formula  space group  system  theory  remark  result
CuAl₂O₄ spinel  -  Ir replacing Al (Ir(Al)), with 6.25% iridium  r2SCAN+D3(BJ)  doubtful: the cells may differ in a second way, such as a distortion that only some of them made, so their differences needn't come from the stated change  density of states within about 0.4 eV of the Fermi level 0.345 states/eV per atom
orthorhombic CdNb₂O₆  Amm2, no. 38  -  DFT (PBEsol)  -  volume 19.4 Å³ per atom
Nb3GeC  Cmcm  -  r2SCAN meta-GGA  -  calculated band gap 0.00 eV
tetragonal MoIr₂Rh₄Ga  P4/mmm, no. 123  -  HSE06 hybrid DFT  -  calculated band gap 0.00 eV